Computed values

Within DFT-PBEsol, PdCo2Ni (P2_1/m, No. 11) is found to have a density of 10.17 g/cm³, a mean distance to the nearest neighbour of 2.444 Å, a lattice constant a of 5.097 Å, a lattice constant b of 2.569 Å, a lattice constant c of 7.059 Å and a β of the conventional cell of 90.52 °.

Within DFT-PBE, W4Cu3 (Fmm2, No. 42) is found to have a density of 15.07 g/cm³, a mean distance to the nearest neighbour of 2.607 Å, a lattice constant a of 3.245 Å, a lattice constant b of 4.250 Å, a lattice constant c of 29.60 Å and a mean distance from the Cu site to its 14 nearest neighbours of 2.808 Å.

When TiRu (Pm-3m) is measured, a = 3.067 Å (B2). CsCl-type TiRu was studied in DFT-PBEsol, where its density equals 8.769 g/cm³, its mean distance to the nearest neighbour equals 2.636 Å, its lattice constant a equals 3.044 Å and its mean distance from the Ru site to its 8 nearest neighbours equals 2.636 Å.

In the lab, MgSiP2 (chalcopyrite, I-42d) shows a density of 2.296 g/cm³ (X-ray). MgSiP2 (R-3m) was studied in DFT-PBEsol, where its density equals 2.897 g/cm³, its mean distance to the nearest neighbour equals 2.480 Å, its lattice constant a equals 3.483 Å, its lattice constant c equals 18.71 Å and its shortest distance from Mg to another atom equals 2.694 Å.

SnReS4 (P-6m2, No. 187) was studied in PBE+D3(BJ), where its density equals 6.104 g/cm³, its mean distance to the nearest neighbour equals 2.494 Å, its lattice constant a equals 3.415 Å, its lattice constant c equals 11.66 Å and its mean distance from the Re site to its 6 nearest neighbours equals 2.422 Å.

Experiment gives GaSb (F-43m) a density of 5.6137 g/cm³ (single crystal, 298 K). wurtzite GaSb (P63mc) was studied in DFT-PBE, where its density equals 5.304 g/cm³, its mean distance to the nearest neighbour equals 2.687 Å, its lattice constant a equals 4.379 Å, its lattice constant c equals 7.220 Å and its mean distance from the Sb site to its 4 nearest neighbours equals 2.690 Å.

Within DFT-PBEsol, BaSrNbZrO6 (Pmmm, No. 47) is found to have a density of 6.083 g/cm³, a mean distance to the nearest neighbour of 2.198 Å, a lattice constant a of 4.100 Å, a lattice constant b of 5.798 Å, a lattice constant c of 5.799 Å and a mean distance from the Nb site to its 6 nearest neighbours of 2.023 Å.

Sc2BaSnO6 (R3, No. 146) was studied in DFT-PBE, where its density equals 5.327 g/cm³, its mean distance to the nearest neighbour equals 2.130 Å, its lattice constant a equals 5.641 Å, its lattice constant c equals 15.00 Å and its mean distance from the Ba site to its 3 nearest neighbours equals 2.568 Å.

As measured, unstrained HfV2 (Laves C15, Fd-3m) has a density of 9.3 g/cm³. C15 HfV2 ((001) in-plane biaxial strain of +1%) was studied in DFT-PBEsol, where its density equals 9.887 g/cm³, its mean distance to the nearest neighbour equals 2.680 Å, its shortest distance from V to its first shell of neighbours equals 2.542 Å, its longest distance from V to its first shell of neighbours equals 2.577 Å and its strain normal to the (001) plane equals -1.758 %.

Pb2HfNbO6 (P4mm, No. 99) was studied in DFT-PBE, where its density equals 9.135 g/cm³, its mean distance to the nearest neighbour equals 2.148 Å, its lattice constant a equals 5.864 Å, its lattice constant c equals 4.133 Å and its mean distance from the Nb site to its first shell of neighbours equals 1.974 Å.

Sc2YAlO6 (R3, No. 146) was studied in DFT-PBE, where its density equals 4.258 g/cm³, its mean distance to the nearest neighbour equals 2.016 Å, its lattice constant a equals 5.342 Å, its lattice constant c equals 14.29 Å and its mean distance from the Y site to its 3 nearest neighbours equals 2.178 Å.

Within PBE+D3(BJ), Pt3S2Se4 (C2/m, No. 12) (ordering with C2/m symmetry, 44% of pairs unlike) is found to have a density of 9.335 g/cm³, a mean distance to the nearest neighbour of 2.454 Å, a lattice constant a of 11.54 Å, a lattice constant b of 3.708 Å, a lattice constant c of 8.036 Å and a β of the conventional cell of 93.41 °.

wurtzite SiGe (P6_3mc, No. 186) was studied in DFT-PBEsol, where its density equals 3.943 g/cm³, its mean distance to the nearest neighbour equals 2.393 Å, its lattice constant a equals 3.900 Å, its lattice constant c equals 6.439 Å and its shortest distance from Si to another atom equals 2.393 Å.

Within DFT-PBEsol, PbSrHf2O6 (Fm-3m) is found to have a density of 8.927 g/cm³, a mean distance to the nearest neighbour of 2.227 Å, a lattice constant a of 8.225 Å and a mean distance from the Hf site to its 6 nearest neighbours of 2.056 Å.

Within DFT (LDA), Cd2VAsO7 (C2/m) (C2/m order with 100% unlike pairs) is found to have a density of 5.193 g/cm³, a mean distance to the nearest neighbour of 1.791 Å, a lattice constant a of 10.78 Å, a lattice constant b of 8.909 Å, a lattice constant c of 6.897 Å and a β of the conventional cell of 116.7 °.

As measured, YCo3B2 (P6/mmm) has a = 5.042 Å (298 K). YCo3B2 (P6/mmm) was studied in DFT-PBEsol, where its density equals 7.563 g/cm³, its mean distance to the nearest neighbour equals 2.195 Å, its lattice constant a equals 4.949 Å, its lattice constant c equals 2.975 Å and its mean distance from the Y site to its 20 nearest neighbours equals 2.887 Å.

LiMg6FeO8 (P4/mmm) was studied in DFT-PBE, where its density equals 3.697 g/cm³, its mean distance to the nearest neighbour equals 2.037 Å, its lattice constant a equals 4.237 Å, its lattice constant c equals 8.424 Å and its mean distance from the Fe site to its 6 nearest neighbours equals 2.048 Å.

Within DFT-PBE, MgZnO2 (Pmc2_1, No. 26) is found to have a density of 4.123 g/cm³ and a mean distance to the nearest neighbour of 1.988 Å.

Ge5HfN8 (I-4, No. 82) was studied in DFT-PBEsol, where its density equals 6.494 g/cm³, its mean distance to the nearest neighbour equals 1.857 Å, its lattice constant a equals 6.956 Å, its lattice constant c equals 6.909 Å and its mean distance from the Hf site to its 4 nearest neighbours equals 1.998 Å.

Pd3Ru3GeSi2 (P-6, No. 174) was studied in DFT-PBE, where its density equals 9.548 g/cm³, its mean distance to the nearest neighbour equals 2.464 Å, its lattice constant a equals 6.387 Å, its lattice constant c equals 3.698 Å and its mean distance from the Ru site to its 4 nearest neighbours equals 2.441 Å.

Within DFT-r2SCAN, YLuSi2O7 (C2, No. 5) is found to have a density of 5.106 g/cm³, a mean distance to the nearest neighbour of 1.735 Å, a lattice constant a of 6.824 Å, a lattice constant b of 8.901 Å, a lattice constant c of 4.728 Å and a β of the conventional cell of 101.9 °.

Within DFT-PBEsol, Sr4WFe3O12 (P4/mmm) is found to have a density of 6.371 g/cm³, a mean distance to the nearest neighbour of 2.067 Å, a lattice constant a of 5.485 Å, a lattice constant c of 7.743 Å and a mean distance from the W site to its 6 nearest neighbours of 1.905 Å.

Within DFT-PBEsol, LaYSc2O6 (P4/mmm, No. 123) is found to have a density of 5.362 g/cm³, a mean distance to the nearest neighbour of 2.158 Å, a lattice constant a of 4.002 Å, a lattice constant c of 8.000 Å and a mean distance from the Sc site to its 6 nearest neighbours of 2.001 Å.

Within DFT-PBE, FeMn2PtNi4 (P4mm) is found to have a density of 9.959 g/cm³, a mean distance to the nearest neighbour of 2.520 Å, a lattice constant a of 3.719 Å, a lattice constant c of 7.179 Å and a mean distance from the Mn site to its 12 nearest neighbours of 2.635 Å.

Within DFT-PBEsol, Na3PS2Se2 (Cc, No. 9) (chemically ordered, Cc) is found to have a density of 2.990 g/cm³ and a mean distance to the nearest neighbour of 2.390 Å.

Within DFT-r2SCAN, K2LiScCl6 (Fm-3m, No. 225) is found to have a density of 2.285 g/cm³, a mean distance to the nearest neighbour of 2.692 Å, a lattice constant a of 9.987 Å and a mean distance from the K site to its 12 nearest neighbours of 3.531 Å.

In experiments on InSb (cubic, F-43m), the density is 5.775 g/cm³ (300 K). indium monoantimonide (Pmmn, No. 59) was studied in DFT-PBEsol, where its density equals 7.323 g/cm³, its mean distance to the nearest neighbour equals 3.026 Å, its lattice constant a equals 5.785 Å, its lattice constant b equals 5.807 Å, its lattice constant c equals 3.194 Å and its shortest distance from In to another atom equals 3.026 Å.

CoPd2Si6 (P-3m1) was studied in DFT-PBE, where its density equals 5.414 g/cm³, its mean distance to the nearest neighbour equals 2.384 Å, its lattice constant a equals 3.929 Å, its lattice constant c equals 10.10 Å and its mean distance from the Pd site to its 8 nearest neighbours equals 2.498 Å.

In the lab, Sb2O3 (valentinite, Pccn) shows a density of 5.844 g/cm³ (X-ray). diantimony trioxide (Fdd2, No. 43) was studied in DFT-r2SCAN, where its density equals 4.370 g/cm³, its mean distance to the nearest neighbour equals 1.958 Å, its lattice constant a equals 9.171 Å, its lattice constant b equals 19.99 Å, its lattice constant c equals 4.834 Å and its mean distance from the Sb site to its 4 nearest neighbours equals 2.333 Å.

Within DFT-PBEsol, Ca2NiH4 (Cmmm, No. 65) is found to have a density of 2.837 g/cm³, a mean distance to the nearest neighbour of 1.824 Å, a lattice constant a of 6.848 Å, a lattice constant b of 7.004 Å, a lattice constant c of 6.975 Å and a mean distance from the Ca site to its 8 nearest neighbours of 2.454 Å.

Experimentally, GeSe (orthorhombic, Pnma) has a density of 5.52 g/cm³. germanium(II) selenide (P6_3/mmc, No. 194) was studied in rev-vdW-DF2 (remark: doubtful), where its density equals 5.485 g/cm³.

Within DFT-r2SCAN, Al3NbC4 (Cmmm, No. 65) is found to have a density of 4.572 g/cm³, a mean distance to the nearest neighbour of 2.145 Å, a lattice constant a of 6.063 Å, a lattice constant b of 8.605 Å, a lattice constant c of 3.089 Å and a mean distance from the Al site to its 6 nearest neighbours of 2.154 Å.